Calculated properties

amorphous SiO2 with 4.1 OH per nm², Mo(CO)6 adsorbed on a full inhibitor layer of CF3COOH (bound by CF3COOH + OH* → C2O2F3* + H2O; 3.4 per nm²), 1.45 nm² cell, gas at 10 Pa
functional: transition-state theory on ωB97M-V//r2SCAN+rVV10
remark: not checked against measurements; one patch of a glass that a learned potential made; the slab has a lower form; with estimated vibrations
log10(θ) at adsorption-desorption equilibrium for the intact molecule, 250 °C, reactions ignored: -7.3

clean TiN (100) facet, RuO4 adsorbed on a full inhibitor layer of HCOOH (bound by HCOOH → CHO2* + ½ H2; 5.6 per nm²), 1.78 nm² cell, gas at 10 Pa
functional: transition-state theory on r2SCAN+rVV10
remark: not checked against measurements; its electronic state is in doubt; the adsorbed precursor is ionized, so this holds only at about one per cell; with estimated vibrations
log10(θ) at adsorption-desorption equilibrium for the intact molecule, 250 °C, reactions ignored: -3.0

clean Cu(111) surface, trimethylaluminium adsorbed on a full inhibitor layer of butanethiol (bound by BuSH → C4H9S* + ½ H2; 6.1 per nm²), 1.48 nm² cell, gas at 10 Pa
functional: transition-state theory on rev-vdW-DF2//r2SCAN+rVV10
remark: not checked against measurements; with estimated vibrations
log10(θ) at adsorption-desorption equilibrium for the intact molecule, 250 °C, reactions ignored: -9.6

Ru(0001)-(2×2)-O (0.25 ML, hcp sites), tetrakis(dimethylamido)hafnium adsorbed, 1.01 nm² cell, gas at 10 Pa
functional: transition-state theory on optB88-vdW//r2SCAN+rVV10
remark: not checked against measurements; crowded by its periodic images
log10(θ) at adsorption-desorption equilibrium for the intact molecule, 250 °C, reactions ignored: 0.0